Computed values

compound & space group & method & electronic permittivity by r2SCAN \\
\hline
Tl2ZrO5 & Pnma & r²SCAN & 5.97 \\
tetragonal CuAl$_3$PN$_5$ & I$\bar{4}$2m, No. 121 & r²SCAN & 4.93 \\
CuMgBeAlS4 & Pc & r²SCAN & 5.08 \\
trigonal Al$_2$(AsO$_4$)(PO$_4$) & P3$_2$21, No. 154 & r²SCAN & 2.44 \\
orthorhombic LiAg$_2$SbS$_4$ & Pmn2$_1$, No. 31 & r²SCAN & 6.23 \\
rhombohedral YInSe$_2$ & R$\bar{3}$m, No. 166 & r²SCAN & 8.51 \\
tetragonal CaTh$_4$(AsO$_4$)$_6$ & I$\bar{4}$m2, No. 119 & r²SCAN & 3.43 \\
monoclinic Pb$_3$Zr$_2$TiO$_{12}$ & P2/c, No. 13 & r²SCAN & 5.78 \\